DFT results

Within DFT (PBEsol), Na2Mn3P2Cl2 (C2/c) is found to have an average Mn-site bond length (first coordination sphere) of 2.447 angstrom.